Calculated properties

V4Au2CN [P-3m1] by r²SCAN → ρph(300 K) in the ab plane 30.99 uOhm cm, ρph(300 K) along c 26.21 uOhm cm, electron-phonon coupling strength λ 0.398, electron mean free path at 300 K 4.761 nm
MgZnS2 [P3m1], at 8 GPa by HSE06+BSE → real part of the complex refractive index at 589 nm with excitonic effects 2.402
KHI2 [C2/c] by DD-r2SCANH → calculated band gap 6.04 eV
hexagonal Ti2Sn [P63/mmc], at 8 GPa by PET-MAD-S 1.6 (machine-learned potential) (remark: without LO-TO splitting) → highest-frequency Γ mode without LO–TO splitting 298 1/cm